Calculated properties

| compound | symmetry | functional | heat of formation [eV/atom] | measured |
|---|---|---|---|---|
| tetragonal Li3In2Se4F | I-4m2, tetragonal | r²SCAN | -1.4 | - |
| monoclinic Sr4GaTi2RuO12 | C2/m, monoclinic | r2SCAN+U | -2.9 | - |
| tetragonal MnCuPo2 | P4/nmm, tetragonal | r²SCAN | -0.1 | - |
| tetragonal FeNb2O3 | P4/mmm, tetragonal | r²SCAN | -1.9 | - |
| Hf22In13Ga7 | I4mm | r²SCAN | -0.4 | - |
| orthorhombic La2Mg3Ge3 | Pbam, orthorhombic | r²SCAN | -0.6 | - |
| FeSnSe2O6 | P-1 | r2SCAN+U+rVV10 | -1.3 | - |
| rhombohedral AuIrO4 | R-3m, rhombohedral | r²SCAN | -0.5 | - |
| hexagonal MnNbP2O6 | P-6c2, hexagonal | r2SCAN+U+rVV10 | -2.1 | - |
| triclinic PtN2O7 | P-1, triclinic | r2SCAN+rVV10 | -0.3 | - |
| cubic CaCr2Te4 | Fd-3m, cubic | r2SCAN+rVV10 | -0.7 | - |
| monoclinic KNaTi2Te4 | P2/c, monoclinic | r²SCAN | -1.0 | - |
| CoGa2O5 | C2/m | r2SCAN+U | -1.6 | - |
| LiF | Fm-3m | r2SCAN0 | -3.2 | formation enthalpy = -616 kJ/mol, or -3.192 eV/atom (298 K) |
| trigonal In2B3 | P-3m1, trigonal | r²SCAN | 0.1 | - |
| rhombohedral Cs2LiCu3F12 | R-3m, rhombohedral | HSE06 | -2.1 | - |